First-principles data

NiSn2F6 [C2/c, No. 15] / r2SCAN+U (remark: elastically unstable) / theoretical density 4.74 g/cm³
Fe8N [I4/mmm, No. 139] / DFT (r2SCAN) / volume 11.2 Å³/atom
CrCo2Ni [P4/mmm, No. 123] / DFT (r2SCAN) / ε_2^inter(3 eV) 18 / ε_2^inter(5 eV) 5.9
La2PtZn4Ga3 [P-4m2, No. 115] / DFT (r2SCAN) / Re ε_r at 633 nm wavelength -3.3 / absorptive part ε_2 of the complex permittivity for 633 nm light 22